Calculated properties

* ordered CuI0.5Cl0.5 (P-4m2): PBE (remark: doubtful: the cell and its end members may not have kept one structure) energy of mixing ΔE_mix (reference states: CuI and CuCl, both in space group F-43m) 23.79 meV per atom